Simulation summary

Formula  Space group  System  Theory  Tensile surface stress averaged over directions [N/m]
InZnYb  #194  (112̄4) surface plane, outermost layer InZnYb, subsurface InZnYb  DFT (r2SCAN)  0.2
MoPuB₄  #55  (100) surface plane, outermost layer B, subsurface PuMoB₂  DFT (r2SCAN)  2.5
Ga₂Ir₃Y  #191  (112̄1) surface plane, outermost layer a half-occupied layer of Ir, subsurface YIr₂Ga₂  DFT (r2SCAN)  2.0
RuPuB₂  #62  (100) surface plane, outermost layer Ru, subsurface 2 B  DFT (r2SCAN)  1.2